Simulation summary

Within DFT (PBEsol), NaLaS2 [R-3m, rhombohedral] (at a pressure of 4.5 GPa) is found to have an a-axis length of 4.114 Å, a c lattice constant of 18.49 Å, a density ρ of 4.155 g/cm^3, a mean nearest-neighbour distance of 2.826 Å and a ⟨d⟩ from the La site to its 6 NNs of 2.821 Å.